Computed values

## Cd4ZnS5 (space group R3m), +0.8% biaxial strain in the (0001) plane
r²SCAN results
volume: 24.5 Å³/atom

## AlN (space group Fm-3m), -1% uniaxial strain along [110]
HSE results
density: 4.186 g/cm³
mean distance to the nearest neighbour: 2.004 Å
shortest distance from N to its first shell of neighbours: 2.004 Å
longest distance from N to its first shell of neighbours: 2.024 Å
mean transverse strain: 0.157 %
measured: unstrained AlN (hexagonal, P63mc): density = 3.2 g/cm³

## monoclinic In₃PSb₂ (space group No. 8)
r²SCAN results
remark: doubtful: it includes the strain energy of another functional's geometry
formation energy: -0.02 eV/atom

## orthorhombic Co₂PtCu₂Al₃ (space group No. 25)
GGA-PBEsol results
volume: 12.2 Å³/atom

## monoclinic C₂H₆Cd (space group No. 14), [010]–[100] shear strain: +4.5%
HSE06+D3 results
theoretical smallest direct gap: 4.959 eV
energy relative to the unstrained cell: 0.277 meV/atom
shear stress: 0.167 GPa

## trigonal Pd₂AuAgSn₄ (space group No. 164)
PET-OMat-S (machine-learned potential) results
volume: 22.4 Å³/atom

## tetragonal TaV₂Mo₃ (space group No. 139)
GGA-PBEsol results
lowest optical phonon at the zone centre (negative if imaginary): 74.14 cm⁻¹

## orthorhombic GaAl₃P₂As₂ (space group No. 38), (010) in-plane biaxial strain of -2.4%
HSE results
longest distance from Ga to its first shell of neighbours: 2.431 Å
strain normal to the (010) plane: 1.555 %